{"formula": "Na3Bi(0001) surface", "sg": "P-3c1, No. 165", "case": "14.4 Å film", "xc": "r2SCAN", "ionization energy [eV]": 2.9}
{"formula": "ordered Sn0.375Ge0.375Si0.25", "sg": "Pmm2, No. 25", "case": "Pb incorporated on the Sn sublattice (next to 4 Si), 1 in 12", "xc": "LDA", "remark": "doubtful: it includes the strain energy of another functional's geometry", "substitution energy [eV]": 0.6}
{"formula": "SrAg2Al2", "sg": "P4/nmm", "case": "(110) surface, 6.6 Å film", "xc": "r2SCAN", "remark": "doubtful", "density of states within about 0.2 eV of the Fermi level [states/eV per atom]": 0.476}
{"formula": "PtSbTe", "sg": "P213", "xc": "r2SCAN", "energy of formation [eV/atom]": -0.4}
{"formula": "ordered Zn0.75Cd0.25SiAs2", "sg": "C2, No. 5", "xc": "PET-OMat-S (machine-learned potential)", "bulk modulus [GPa]": 64}
{"formula": "Hf4TeSe3", "sg": "C2", "xc": "PET-OMat-S (machine-learned potential)", "shear modulus (Hill average) [GPa]": 68.86, "Young's modulus (Hill average) [GPa]": 174.6, "highest zone-centre vibration of the computed cell [cm⁻¹]": 223.4, "energy of mixing from HfSe and HfTe in the I41md structure [meV/atom]": 38.00, "Poisson's ratio (Hill average)": 0.268, "longitudinal speed of sound in a polycrystal [km/s]": 4.468}
{"formula": "Dy2Pd2Cd(100) surface", "sg": "P4/mbm, No. 127", "case": "3.8 Å film", "xc": "PBEsol+SOC", "work function [eV]": 3.0}
{"formula": "Pd3Ni", "sg": "I4/mmm", "case": "(100) surface, 3.8 Å film", "xc": "MEAM (force field)", "surface energy [J/m2]": 1.7}
{"formula": "RuPdPtO6", "sg": "P312, No. 149", "xc": "r2SCAN+rVV10", "volume [Å³/atom]": 11}
{"formula": "ordered AlP0.5As0.5", "case": "film, in (110) orientation,, about 8 Å thick", "xc": "SCAN+rVV10", "ionization energy [eV]": 5.9}
{"formula": "SrGa2Al6", "sg": "P4/mmm, No. 123", "case": "Ni incorporated on the Al sublattice (site 2 of 3), 1 in 24", "xc": "r2SCAN+rVV10", "remark": "doubtful", "substitution energy [eV]": -0.6}
{"formula": "In3AlO6", "sg": "R-3", "case": "Ga substituting for Al (site 1 of 2), 1 in 4", "xc": "r2SCAN", "lattice constant a [Å]": 8.883, "lattice constant c [Å]": 10.52, "mean distance from the doped site to its 6 nearest neighbours [Å]": 1.980, "change in volume per atom [%]": 0.933}
{"formula": "Cs2KI3", "case": "film, in (11-20) orientation,, about 10 Å thick ({110} on the underlying cubic axes)", "xc": "HSEsol", "ionization energy [eV]": 5.9}
{"formula": "beta-BaZrF6", "case": "Cl incorporated on the F sublattice (3-fold site), 1 in 24", "xc": "HSE06", "substitution energy [eV]": 3.0}
{"formula": "ScZnSn", "sg": "Pnma", "xc": "PBEsol", "bulk modulus [GPa]": 79}
{"formula": "La2Cu3Ga4Al", "sg": "P-4m2, No. 115", "case": "neutral Ga monovacancy (site 2 of 3), 30-atom cell", "xc": "PBEsol", "density of states within about 0.4 eV of the Fermi level [states/eV per atom]": 0.528}